Computed values

SiGe₇ [#146]
functional: revTPSS
remark: doubtful: it includes the strain energy of another functional's geometry
enthalpy of mixing ΔH_mix with respect to pure Ia3̄ silicon and Ia3̄ germanium: 11.44 meV per atom